Calculated properties

crystal  space group  system  functional  remark  result
MoTa4W  Cmmm  -  EAM (force field)  -  volume 17.1 Å³/atom
Cu2HfS3  P21/m  -  M06-SX  -  calculated smallest direct gap 1.744 eV
B8Cd3Mg  P6/mmm  -  DFT (LDA)  -  density of states within about 0.4 eV of the Fermi level 0.229 states/eV per atom
TaV2C3  P-6m2  -  AM05  -  density of states within about 0.4 eV of the Fermi level 0.811 states/eV per atom; spin polarisation near the Fermi level 1.61 %; largest spin moment on one atom 0.488 μB
YSc3Al4Pb4  Cm  on the lattice of YSc3Al4Ge4  r2SCAN+rVV10  -  density of states within about 0.4 eV of the Fermi level 0.314 states/eV per atom
Ag2BaLaZn2  P-3m1  -  DFT (PBEsol)  -  volume 25.1 Å³/atom
Au4ScZn3  P4/mmm  -  AM05  -  volume 16.1 Å³/atom
CdMnO2Se2Sr2  Cm  -  DFT (r2SCAN)  doubtful  hole mass (harmonic mean over directions) 4.505 m_e
Cl6NaSrTl  P312  -  hybrid DFT (HSE06)  -  calculated smallest direct gap 3.409 eV
AlO6Sr2Zr  Fm-3m  -  DFT (PBEsol)  -  density of states within about 0.2 eV of the Fermi level 0.459 states/eV per atom; shear modulus (Hill average) 87.85 GPa; Young's modulus (Hill average) 223.3 GPa; elastic constant C11 299.7 GPa; elastic constant C12 93.49 GPa; elastic constant C44 78.94 GPa
magnesium boronitride  P4/mmm  -  DFT (PBEsol)  -  bulk modulus 121 GPa
LiPdRhZn  F-43m  -  WC  -  density of states within about 0.2 eV of the Fermi level 0.529 states/eV per atom; mean Fermi velocity 5.316 10⁵ m/s
La2O6SrZr  R3  -  SevenNet-l3i5 (machine-learned potential)  -  bulk modulus 101 GPa
Br2ClIPt  C2/m  -  rev-vdW-DF2  -  shear modulus (Hill average) 12.13 GPa; Young's modulus (Hill average) 31.29 GPa; highest zone-centre vibration of the computed cell 275.0 cm⁻¹; Poisson's ratio (Hill average) 0.289
CoNiRu2Y8  P422  -  WC  -  density of states within about 0.4 eV of the Fermi level 1.097 states/eV per atom
Sc2MgO4  R3m  -  DFT (r2SCAN)  -  static dielectric constant 18.6
bromine(V) fluoride  Cmc21  -  HSE06+D3(BJ)  -  calculated smallest direct gap 5.865 eV
AlMgPdZr  F-43m  on the lattice of MgZrPdZn  OFR2  -  calculated band gap 0.00 eV
AlAsInP  R3m  +1% biaxial strain in the (0001) plane  PBEsol+D3(BJ)  -  energy relative to the unstrained cell 2.228 meV/atom; mean in-plane stress, positive in tension 1.509 GPa
Cu2CdSiSeTe3  Cm  -2% uniaxial strain along [100]  DFT (PBEsol)  -  lowest optical phonon at the zone centre (negative if imaginary) 41.60 cm⁻¹
AsCaMgPSr  Cmc21  -  DFT (PBEsol)  -  formation energy -1.10 eV/atom
NiSbO2  C2221  +2% uniaxial strain along [100]  DFT (r2SCAN)  -  longest distance from O to its first shell of neighbours 2.280 Å; mean transverse strain -0.697 %
YbHgSn  P63mc  +1% biaxial strain in the (0001) plane  MACE-MPA-0 (machine-learned potential)  -  energy relative to the unstrained cell 2.109 meV/atom; mean in-plane stress, positive in tension 1.276 GPa
AuGeIn2Sr  I4mm  -  BEEF-vdW  -  lowest optical phonon at the zone centre (negative if imaginary) 42.61 cm⁻¹
MoRu5  P-62m  -  DFT (r2SCAN)  -  resistivity at 300 K 15.2 μΩ cm
LaPSeSr  R3m  -  DFT (LDA)  -  hole mass (harmonic mean over directions) 0.593 m_e
GeInNi  F-43m  -  LAK  -  density of states within about 0.2 eV of the Fermi level 0.385 states/eV per atom; mean Fermi velocity 8.275 10⁵ m/s
AlMgNi2  P4/mmm  +1.5% uniaxial strain along [110]  AM05  -  density of states within about 0.2 eV of the Fermi level 0.534 states/eV per atom; mean Fermi velocity 5.000 10⁵ m/s; energy relative to the unstrained cell 1.084 meV/atom; uniaxial stress, positive in tension 2.293 GPa
BaGeSi  P-6m2  -  AM05  -  density of states within about 0.2 eV of the Fermi level 0.555 states/eV per atom
CuSnBiTe  R3m  -  DFT (LDA)  without LO-TO splitting  highest zone-center phonon 196 cm-1
CaIInO2  C2/m  -  DFT (r2SCAN)  -  calculated smallest direct gap 2.553 eV
GeSi13  R3m  -  DFT (PBEsol)  -  electron effective mass 0.26 m_e